Computed values

Within binary-encounter-Bethe (BEB) theory on Hartree-Fock orbitals with an ωB97M-V threshold, gaseous Si(CH2Ph)Cl3 (name: (benzyl)trichlorosilane) (remark: not checked against measurements) is found to have a total electron-impact ionization cross section at 70 eV of 25.8 Å², a total electron-impact ionization cross section at 100 eV of 25.0 Å², a total electron-impact ionization cross section at 200 eV of 19.7 Å², a total electron-impact ionization cross section at 500 eV of 11.4 Å² and a total electron-impact ionization cross section at 1000 eV of 6.89 Å².

gaseous Se(NMe2)2 (name: bis(dimethylamido)selenium) was studied in binary-encounter-Bethe (BEB) theory on Hartree-Fock orbitals with an ωB97M-V threshold (remark: not checked against measurements), where its total electron-impact ionization cross section at 70 eV equals 19.4 Å², its total electron-impact ionization cross section at 100 eV equals 18.8 Å², its total electron-impact ionization cross section at 200 eV equals 14.8 Å², its total electron-impact ionization cross section at 500 eV equals 8.62 Å² and its total electron-impact ionization cross section at 1000 eV equals 5.21 Å².

Within binary-encounter-Bethe (BEB) theory on Hartree-Fock orbitals with an ωB97M-V threshold, gaseous GaH (name: gallium monohydride) (remark: not checked against measurements) is found to have a total electron-impact ionization cross section at 70 eV of 4.20 Å², a total electron-impact ionization cross section at 100 eV of 3.90 Å², a total electron-impact ionization cross section at 200 eV of 3.02 Å², a total electron-impact ionization cross section at 500 eV of 1.88 Å² and a total electron-impact ionization cross section at 1000 eV of 1.21 Å².

Within binary-encounter-Bethe (BEB) theory on Hartree-Fock orbitals with an ωB97M-V threshold, gaseous CHCl2I (name: dichloroiodomethane) (remark: not checked against measurements) is found to have a total electron-impact ionization cross section at 70 eV of 13.1 Å², a total electron-impact ionization cross section at 100 eV of 12.4 Å², a total electron-impact ionization cross section at 200 eV of 9.44 Å², a total electron-impact ionization cross section at 500 eV of 5.35 Å² and a total electron-impact ionization cross section at 1000 eV of 3.19 Å².

Within binary-encounter-Bethe (BEB) theory on Hartree-Fock orbitals with an ωB97M-V threshold, gaseous SnHBr (name: bromohydridotin) (remark: not checked against measurements) is found to have a total electron-impact ionization cross section at 70 eV of 8.91 Å², a total electron-impact ionization cross section at 100 eV of 8.09 Å², a total electron-impact ionization cross section at 200 eV of 5.82 Å², a total electron-impact ionization cross section at 500 eV of 3.16 Å² and a total electron-impact ionization cross section at 1000 eV of 1.86 Å².

gaseous C6H5I (name: iodobenzene) was studied in binary-encounter-Bethe (BEB) theory on Hartree-Fock orbitals with an ωB97M-V threshold (remark: not checked against measurements), where its total electron-impact ionization cross section at 70 eV equals 17.2 Å², its total electron-impact ionization cross section at 100 eV equals 16.4 Å², its total electron-impact ionization cross section at 200 eV equals 12.7 Å², its total electron-impact ionization cross section at 500 eV equals 7.29 Å² and its total electron-impact ionization cross section at 1000 eV equals 4.38 Å².

Within binary-encounter-Bethe (BEB) theory on Hartree-Fock orbitals with an ωB97M-V threshold, gaseous GaMe(OMe)2 (name: dimethoxo(methyl)gallium) (remark: not checked against measurements) is found to have a total electron-impact ionization cross section at 70 eV of 14.0 Å², a total electron-impact ionization cross section at 100 eV of 14.1 Å², a total electron-impact ionization cross section at 200 eV of 11.7 Å², a total electron-impact ionization cross section at 500 eV of 7.26 Å² and a total electron-impact ionization cross section at 1000 eV of 4.54 Å².

gaseous SnH2 (name: tin dihydride) was studied in binary-encounter-Bethe (BEB) theory on Hartree-Fock orbitals with an ωB97M-V threshold (remark: not checked against measurements), where its total electron-impact ionization cross section at 70 eV equals 5.50 Å², its total electron-impact ionization cross section at 100 eV equals 4.89 Å², its total electron-impact ionization cross section at 200 eV equals 3.41 Å², its total electron-impact ionization cross section at 500 eV equals 1.82 Å² and its total electron-impact ionization cross section at 1000 eV equals 1.06 Å².

Within binary-encounter-Bethe (BEB) theory on Hartree-Fock orbitals with an ωB97M-V threshold, gaseous MoMeF4 (name: tetrafluoro(methyl)molybdenum) (remark: not checked against measurements; Hartree-Fock's electronic state may differ from DFT's) is found to have a total electron-impact ionization cross section at 70 eV of 9.08 Å², a total electron-impact ionization cross section at 100 eV of 9.74 Å², a total electron-impact ionization cross section at 200 eV of 8.89 Å², a total electron-impact ionization cross section at 500 eV of 5.84 Å² and a total electron-impact ionization cross section at 1000 eV of 3.71 Å².

gaseous SiF(OMe)2 (name: fluorodimethoxosilicon) was studied in binary-encounter-Bethe (BEB) theory on Hartree-Fock orbitals with an ωB97M-V threshold (remark: not checked against measurements), where its total electron-impact ionization cross section at 70 eV equals 11.2 Å², its total electron-impact ionization cross section at 100 eV equals 11.4 Å², its total electron-impact ionization cross section at 200 eV equals 9.65 Å², its total electron-impact ionization cross section at 500 eV equals 5.95 Å² and its total electron-impact ionization cross section at 1000 eV equals 3.68 Å².

gaseous AsOI2 (name: diiodooxoarsenic) was studied in binary-encounter-Bethe (BEB) theory on Hartree-Fock orbitals with an ωB97M-V threshold (remark: not checked against measurements), where its total electron-impact ionization cross section at 70 eV equals 14.0 Å², its total electron-impact ionization cross section at 100 eV equals 13.1 Å², its total electron-impact ionization cross section at 200 eV equals 9.80 Å², its total electron-impact ionization cross section at 500 eV equals 5.51 Å² and its total electron-impact ionization cross section at 1000 eV equals 3.28 Å².

Within binary-encounter-Bethe (BEB) theory on Hartree-Fock orbitals with an ωB97M-V threshold, gaseous BiF (name: bismuth monofluoride) (remark: not checked against measurements) is found to have a total electron-impact ionization cross section at 70 eV of 5.53 Å², a total electron-impact ionization cross section at 100 eV of 5.25 Å², a total electron-impact ionization cross section at 200 eV of 4.10 Å², a total electron-impact ionization cross section at 500 eV of 2.41 Å² and a total electron-impact ionization cross section at 1000 eV of 1.46 Å².

gaseous TaCl4(NHtBu) (name: (tert-butylamido)tetrachlorotantalum) was studied in binary-encounter-Bethe (BEB) theory on Hartree-Fock orbitals with an ωB97M-V threshold (remark: not checked against measurements; Hartree-Fock's electronic state may differ from DFT's), where its total electron-impact ionization cross section at 70 eV equals 27.5 Å², its total electron-impact ionization cross section at 100 eV equals 26.8 Å², its total electron-impact ionization cross section at 200 eV equals 21.3 Å², its total electron-impact ionization cross section at 500 eV equals 12.4 Å² and its total electron-impact ionization cross section at 1000 eV equals 7.52 Å².

gaseous SiHClI (name: chloroiodosilyl radical) was studied in binary-encounter-Bethe (BEB) theory on Hartree-Fock orbitals with an ωB97M-V threshold (remark: not checked against measurements), where its total electron-impact ionization cross section at 70 eV equals 11.6 Å², its total electron-impact ionization cross section at 100 eV equals 10.8 Å², its total electron-impact ionization cross section at 200 eV equals 7.93 Å², its total electron-impact ionization cross section at 500 eV equals 4.39 Å² and its total electron-impact ionization cross section at 1000 eV equals 2.59 Å².

Within binary-encounter-Bethe (BEB) theory on Hartree-Fock orbitals with an ωB97M-V threshold, gaseous MnCl(CO)4 (name: tetracarbonylchloromanganese) (remark: not checked against measurements; its ionization threshold is unsure; Hartree-Fock's electronic state may differ from DFT's) is found to have a total electron-impact ionization cross section at 70 eV of 15.3 Å², a total electron-impact ionization cross section at 100 eV of 15.8 Å², a total electron-impact ionization cross section at 200 eV of 13.7 Å², a total electron-impact ionization cross section at 500 eV of 8.71 Å² and a total electron-impact ionization cross section at 1000 eV of 5.46 Å².

Within binary-encounter-Bethe (BEB) theory on Hartree-Fock orbitals with an ωB97M-V threshold, gaseous SiMe(vinyl) (name: methyl(vinyl)silicon) (remark: not checked against measurements) is found to have a total electron-impact ionization cross section at 70 eV of 11.6 Å², a total electron-impact ionization cross section at 100 eV of 11.0 Å², a total electron-impact ionization cross section at 200 eV of 8.38 Å², a total electron-impact ionization cross section at 500 eV of 4.76 Å² and a total electron-impact ionization cross section at 1000 eV of 2.85 Å².